{"compound": "Dy-substituted wurtzite AlN (16.7% cation-site substitution)", "system": "stress-free, one quasi-random Al40Dy8N48 cell", "method": "LDA", "longitudinal wave velocity along the c axis at constant electric displacement [km s⁻¹]": 8.22}
{"compound": "B-substituted wurtzite AlN (20.8% cation-site substitution)", "system": "stress-free, one quasi-random Al38B10N48 cell", "method": "r²SCAN+rVV10", "longitudinal wave velocity along the c axis at constant electric displacement [km s⁻¹]": 11.21}
{"compound": "wurtzite Zn0.67Mg0.33O in which Li replaces 4.17% of the cations and 2.08% of the O sites are left vacant for charge compensation", "system": "stress-free, one quasi-random Zn30Mg16Li2O47 cell", "method": "r²SCAN+rVV10", "remark": "not checked against measurements", "longitudinal wave velocity along the c axis at constant electric displacement [km s⁻¹]": 6.68}
{"compound": "wurtzite Al0.75Sc0.25N with Zn on 4.17% of the cation sites and O on 4.17% of the anion sites", "system": "stress-free, one quasi-random Al34Sc12Zn2N46O2 cell", "method": "r2SCAN", "longitudinal wave velocity along the c axis at constant electric displacement [km s⁻¹]": 9.20}
{"compound": "wurtzite AlN with Zn on 16.7% of the cation sites and Ti on 16.7% of the cation sites", "system": "(0001) film at -2% biaxial strain, one quasi-random Al32Zn8Ti8N48 cell", "method": "LDA", "remark": "not checked against measurements", "longitudinal wave velocity along the c axis at constant electric displacement [km s⁻¹]": 9.43}
{"compound": "wurtzite GaN", "system": "(0001) film at +2% biaxial strain", "method": "r2SCAN", "remark": "not checked against measurements", "longitudinal wave velocity along the c axis at constant electric displacement [km s⁻¹]": 7.89}
{"compound": "wurtzite GaN co-doped with Li (12.5% of cation sites) and Hf (25% of cation sites)", "system": "stress-free, one quasi-random Ga30Hf12Li6N48 cell", "method": "HSE06", "remark": "not checked against measurements", "longitudinal wave velocity along the c axis at constant electric displacement [km s⁻¹]": 5.41}
{"compound": "La-substituted wurtzite Al0.75Sc0.25N (12.5% cation-site substitution)", "system": "stress-free, one quasi-random Al30Sc12La6N48 cell", "method": "r2SCAN", "longitudinal wave velocity along the c axis at constant electric displacement [km s⁻¹]": 7.95}
{"compound": "wurtzite Zn0.67Mg0.33O doped with Sn (2.08% of cation sites), charge-compensated by cation vacancies (2.08% of cation sites)", "system": "stress-free, one quasi-random Zn30Mg16SnO48 cell", "method": "HSE06", "remark": "not checked against measurements; linear only in small strains", "longitudinal wave velocity along the c axis at constant electric displacement [km s⁻¹]": 6.33}
{"compound": "wurtzite GaN co-doped with Mg (16.7% of cation sites) and Zr (16.7% of cation sites)", "system": "(0001) film at 0% biaxial strain, one quasi-random Ga32Mg8Zr8N48 cell", "method": "r2SCAN", "remark": "not checked against measurements", "longitudinal wave velocity along the c axis at constant electric displacement [km s⁻¹]": 7.07}
{"compound": "wurtzite GaN co-doped with Zn (8.33% of cation sites) and Ta (4.17% of cation sites)", "system": "stress-free, one quasi-random Ga42Zn4Ta2N48 cell", "method": "HSE06", "remark": "not checked against measurements", "longitudinal wave velocity along the c axis at constant electric displacement [km s⁻¹]": 7.68}
{"compound": "wurtzite GaN co-doped with Mg (12.5% of cation sites) and Zr (12.5% of cation sites)", "system": "stress-free, one quasi-random Ga36Mg6Zr6N48 cell", "method": "r2SCAN", "remark": "not checked against measurements", "longitudinal wave velocity along the c axis at constant electric displacement [km s⁻¹]": 7.19}
{"compound": "B-substituted wurtzite GaN (16.7% cation-site substitution)", "system": "(0001) film at +3% biaxial strain, one quasi-random Ga40B8N48 cell", "method": "PBEsol", "remark": "not checked against measurements", "longitudinal wave velocity along the c axis at constant electric displacement [km s⁻¹]": 8.18}
{"compound": "B4-type AlN with 16.7% of its cation sites occupied by Y, columnar dopant ordering along the c axis", "system": "stress-free, Al40Y8N48 cell", "method": "r²SCAN+rVV10", "longitudinal wave velocity along the c axis at constant electric displacement [km s⁻¹]": 9.71}
{"compound": "wurtzite Al0.75Sc0.25N with O on 6.25% of the anion sites and compensating vacancies on 2.08% of the cation sites", "system": "(0001) film at +1% biaxial strain, one quasi-random Al35Sc12N45O3 cell", "method": "r²SCAN+rVV10", "remark": "not checked against measurements", "longitudinal wave velocity along the c axis at constant electric displacement [km s⁻¹]": 9.17}
{"compound": "wurtzite Al0.75Sc0.25N with Mg on 2.08% of the cation sites and O on 2.08% of the anion sites", "system": "stress-free, one quasi-random Al35Sc12MgN47O cell", "method": "r²SCAN+rVV10", "longitudinal wave velocity along the c axis at constant electric displacement [km s⁻¹]": 9.32}
{"compound": "B-substituted wurtzite Al0.67Sc0.33N (8.33% cation-site substitution)", "system": "stress-free, one quasi-random Al28Sc16B4N48 cell", "method": "r²SCAN+rVV10", "longitudinal wave velocity along the c axis at constant electric displacement [km s⁻¹]": 8.19}
{"compound": "wurtzite Al0.75Sc0.25N co-doped with Ca (2.08% of cation sites) and Zr (2.08% of cation sites)", "system": "stress-free, one quasi-random Al34Sc12ZrCaN48 cell", "method": "HSE06", "longitudinal wave velocity along the c axis at constant electric displacement [km s⁻¹]": 9.14}
{"compound": "wurtzite AlN co-doped with Be (16.7% of cation sites) and Ti (16.7% of cation sites)", "system": "stress-free, one quasi-random Al32Be8Ti8N48 cell", "method": "PBEsol", "longitudinal wave velocity along the c axis at constant electric displacement [km s⁻¹]": 9.26}
{"compound": "Nd-substituted wurtzite AlN (33.3% cation-site substitution)", "system": "stress-free, one quasi-random Al32Nd16N48 cell", "method": "LDA", "longitudinal wave velocity along the c axis at constant electric displacement [km s⁻¹]": 6.99}
{"compound": "wurtzite Al0.67Sc0.33N with La on 4.17% of the cation sites", "system": "stress-free, one quasi-random Al30Sc16La2N48 cell", "method": "r2SCAN", "longitudinal wave velocity along the c axis at constant electric displacement [km s⁻¹]": 8.39}
{"compound": "Cd-substituted wurtzite ZnO (25% cation-site substitution)", "system": "(0001) film at +2% biaxial strain, one quasi-random Zn36Cd12O48 cell", "method": "PBEsol", "remark": "not checked against measurements; the gap is narrow, which makes responses unsure", "longitudinal wave velocity along the c axis at constant electric displacement [km s⁻¹]": 5.35}
{"compound": "wurtzite AlN co-doped with In (8.33% of cation sites) and La (8.33% of cation sites)", "system": "stress-free, one quasi-random Al40In4La4N48 cell", "method": "r²SCAN+rVV10", "longitudinal wave velocity along the c axis at constant electric displacement [km s⁻¹]": 9.09}
{"compound": "wurtzite GaN co-doped with Ca (25% of cation sites) and Si (25% of cation sites)", "system": "stress-free, one quasi-random Ga24Ca12Si12N48 cell", "method": "r2SCAN", "remark": "not checked against measurements", "longitudinal wave velocity along the c axis at constant electric displacement [km s⁻¹]": 7.72}
{"compound": "wurtzite AlN co-doped with Sr (12.5% of cation sites) and Si (12.5% of cation sites)", "system": "stress-free, one quasi-random Al36Sr6Si6N48 cell", "method": "LDA", "longitudinal wave velocity along the c axis at constant electric displacement [km s⁻¹]": 9.52}
{"compound": "wurtzite GaN with B on 4.17% of the cation sites", "system": "stress-free, one quasi-random Ga46B2N48 cell", "method": "PBEsol", "remark": "not checked against measurements", "longitudinal wave velocity along the c axis at constant electric displacement [km s⁻¹]": 8.08}
{"compound": "Mg-substituted wurtzite ZnO (16.7% cation-site substitution)", "system": "(0001) film at +2% biaxial strain, one quasi-random Zn40Mg8O48 cell", "method": "r²SCAN+rVV10", "remark": "not checked against measurements", "longitudinal wave velocity along the c axis at constant electric displacement [km s⁻¹]": 6.22}
{"compound": "wurtzite AlN doped with Si (6.25% of cation sites), charge-compensated by cation vacancies (2.08% of cation sites)", "system": "(0001) film at -1% biaxial strain, one quasi-random Al44Si3N48 cell", "method": "r²SCAN+rVV10", "remark": "not checked against measurements", "longitudinal wave velocity along the c axis at constant electric displacement [km s⁻¹]": 11.32}
{"compound": "wurtzite AlN co-doped with Ca (8.33% of cation sites) and Zr (8.33% of cation sites)", "system": "(0001) film at 0% biaxial strain, one quasi-random Al40Ca4Zr4N48 cell", "method": "r²SCAN+rVV10", "remark": "not checked against measurements", "longitudinal wave velocity along the c axis at constant electric displacement [km s⁻¹]": 9.53}
{"compound": "wurtzite ZnO doped with La (8.33% of cation sites), charge-compensated by cation vacancies (4.17% of cation sites)", "system": "stress-free, one quasi-random Zn42La4O48 cell", "method": "HSE06", "remark": "not checked against measurements", "longitudinal wave velocity along the c axis at constant electric displacement [km s⁻¹]": 6.10}
{"compound": "wurtzite AlN co-doped with Zn (16.7% of cation sites) and Zr (16.7% of cation sites)", "system": "(0001) film at +3% biaxial strain, one quasi-random Al32Zn8Zr8N48 cell", "method": "r2SCAN", "remark": "not checked against measurements", "longitudinal wave velocity along the c axis at constant electric displacement [km s⁻¹]": 8.02}
{"compound": "wurtzite GaN with Gd on 16.7% of the cation sites", "system": "stress-free, one quasi-random Ga40Gd8N48 cell", "method": "PBEsol", "remark": "not checked against measurements", "longitudinal wave velocity along the c axis at constant electric displacement [km s⁻¹]": 6.55}